Simulation summary

Crystal; System; Functional; Remark; C_Q (e²qQ/h) of ¹⁷O [MHz]
In-Ga-Zn oxide (amorphous, 3:2:1 metal atomic ratio); O atom (bonded to 3 In and 1 Zn at 2.13 to 2.17 Å), defect-free, quenched sample 3; LAK on r2SCAN geometries; "such values missed their lab check; a learned potential made the glass"; -2.26